{"compound": "Ca4LaSbTe4", "space_group": "Immm, #71", "method": "DFT (PBEsol)", "total magnetic moment per atom [μB/atom]": 0.00}
{"compound": "As3Y7", "space_group": "P63mc, #186", "method": "DFT (r2SCAN)", "total magnetic moment per atom [μB/atom]": 0.12}
{"compound": "Ti2RhIr", "space_group": "I4/mmm", "method": "DFT (PBE)", "total magnetic moment per atom [μB/atom]": 0.00}
{"compound": "LuNaO8ReTa", "space_group": "I-4, #82", "method": "DFT (r2SCAN)", "total magnetic moment per atom [μB/atom]": 0.00}
{"compound": "CuSn2Sr", "space_group": "Cmcm, #63", "method": "DFT (PBE)", "total magnetic moment per atom [μB/atom]": 0.00}
{"compound": "MnO5V2", "space_group": "Cc, #9", "method": "r2SCAN+U", "total magnetic moment per atom [μB/atom]": 0.00}
{"compound": "F12ThZr2", "space_group": "C2/m, #12", "method": "PBE0", "total magnetic moment per atom [μB/atom]": 0.00}
{"compound": "Ac6Mn5NiO18", "space_group": "P-3, #147", "method": "r2SCAN+U", "total magnetic moment per atom [μB/atom]": 0.70}
{"compound": "BiCuOS", "space_group": "P4/nmm, #129", "method": "r2SCAN+rVV10", "total magnetic moment per atom [μB/atom]": 0.00}
{"compound": "Lu(OH)Cl2", "space_group": "C2/m", "method": "r2SCAN+D4", "total magnetic moment per atom [μB/atom]": 0.00}
{"compound": "Co2WCl7", "space_group": "P2/c", "method": "r2SCAN+U+rVV10", "total magnetic moment per atom [μB/atom]": 0.60}
{"compound": "Cd2Y", "space_group": "I4/mmm, #139", "method": "DFT (r2SCAN)", "total magnetic moment per atom [μB/atom]": 0.09}